r2SCAN run on ScAu₂Zn₂ (space group I4/mmm) finished: spectral width of the indefinite-permittivity range = 0.00 eV, mean ε2 over 800–2500 nm (interband only, no Drude term) = 23
r2SCAN run on Ti₄Nb₄Zn (space group I4/mmm) finished: spectral width of the indefinite-permittivity range = 0.00 eV, mean ε2 over 800–2500 nm (interband only, no Drude term) = 58
r2SCAN run on LaY₂Mg₆ (space group P6/mmm) finished: spectral width of the indefinite-permittivity range = 0.00 eV, mean ε2 over 800–2500 nm (interband only, no Drude term) = 42
r2SCAN run on Co₃Ga (space group I4/mmm) finished: spectral width of the indefinite-permittivity range = 0.00 eV, mean ε2 over 800–2500 nm (interband only, no Drude term) = 33